Crystal & Case & Functional & Remark & Thermochemical threshold Eth(0 K) [eV] \\
\hline
gas-phase dissociative ionization e⁻ + nPrSH → CH3CH2CHSH⁺ + H + 2 e⁻ & parent molecule: 1-propanethiol & r2SCAN-D4//ωB97X-D3(BJ) & not checked against measurements & 10.55 \\